Computed values

fluorinated α-Al2O3 (0001) surface with an F coverage of 10.2 nm⁻², reaction Al* + F* + SiH4(g) → AlH* + SiH3F(g) at a top Al atom (originally bonded to 3 F and 3 O), in a rebuilt form of the surface, 1.37 nm² cell
functional: HSE06-D3(BJ)//r2SCAN+rVV10
remark: not checked against measurements; a state may be metastable; the starting site has a lower form; the surface has many rebuilt forms, and lower ones may exist
reaction energy of ligand uptake: 0.64 eV

amorphous HfO2 (6.7 F nm⁻²), reaction Hf(acac)2* + F* + Hacac(g) → Hf(acac)3* + HF(g) at a top Hf atom (originally bonded to 5 F and 1 O), 1.19 nm² cell
functional: ωB97M-V//r2SCAN+rVV10
remark: not checked against measurements; a state may be metastable; crowded by its periodic images; one patch of a glass that a learned potential made; the surface is metastable, as it has a lower form
reaction energy of ligand uptake: -0.32 eV